substitutional Al on the Co site at the CSL interface of B20-type CoSi(001) against O-terminated α-quartz SiO2(0001), substituting for Co 1.7 Å from the interface plane, one solute atom per 1.54 nm², matched at 8:7 surface cells, rotated by 0°, SiO2 strained by 2.9% and 1.8%
functional: DFT-r2SCAN
remark: not checked against measurements; an idealized interface, with no sites tried inside the SiO2; the partner has distorted; r2SCAN probably overstates its magnetism; the host has moments that may be an artifact; the interface was relaxed in a higher electronic state
impurity segregation energy with respect to a substitutional lattice site in bulk CoSi (negative if bound): -2.18 eV